## indium gallium aluminum phosphide InGaAl4P6 in No. 1
WC results
remark: doubtful
CBM effective mass: 0.33 m0

## Sr4BiTe2Br in I4/mmm
AM05 results
remark: doubtful
CBM effective mass: 0.32 m0

## InLaMgSiO6 in No. 82
WC results
CBM effective mass: 0.42 m0

## Ruddlesden-Popper SnBa2O4 in No. 139
PBEsol results
CBM effective mass: 0.38 m0